[r2SCAN-L] Au4Sn in I4/m, no. 87 (remark: doubtful: it includes the strain energy of another functional's geometry): formation energy = 0.0 eV/atom
[SOGGA11] Sr4PbSe5 in I4/m, no. 87: formation energy = -1.6 eV/atom
[SevenNet-l3i5 (machine-learned potential)] BiInSb2Te6 in Imm2, no. 44: formation energy = -0.1 eV/atom
[DFT-LDA] strontium metasilicate in Pm-3m, no. 221: formation energy = -3.2 eV/atom [expt.: SrSiO3 (C2/c): formation enthalpy -3.3868 eV/atom (298 K)]
[DFT (PBEsol)] RhRu2Al3 in P4/mmm: formation energy = -0.8 eV/atom
[HSE06 hybrid DFT] Cs2ZnSiTe4 in I-42m: formation energy = -0.7 eV/atom
[BEEF-vdW] NbTa2Ru3 in Cmmm, no. 65: formation energy = -0.2 eV/atom
[SevenNet-0 (machine-learned potential)] V4Mo3W in Fmmm, no. 69 (remark: doubtful: it relaxed to a cell whose proportions differ from the given one's by over 8%): formation energy = -0.1 eV/atom
[HSE06 hybrid DFT] V5RuGa2 in P-4m2: formation energy = -0.4 eV/atom
[DFT (PBEsol)] Cu2Hg2Sc2TeS5 in P1, no. 1: formation energy = -0.8 eV/atom
[HSE06 hybrid DFT] PdIn2 in I4/mcm, no. 140: formation energy = -0.5 eV/atom
[PBEsol+D3(BJ)] Mg2CdZnO4 in P-4m2, no. 115 (remark: doubtful: it includes the strain energy of another functional's geometry): formation energy = -1.9 eV/atom
[DFT (PBEsol)] BaMoF6 in R-3, no. 148: formation energy = -3.0 eV/atom
[DFT (PBEsol)] Ga4PAs2Sb in Amm2, no. 38: formation energy = -0.2 eV/atom
[r2SCAN meta-GGA] TiAu5 in Cmmm, no. 65: formation energy = -0.2 eV/atom
[r2SCAN meta-GGA] LaBr2I in Cmcm: formation energy = -2.3 eV/atom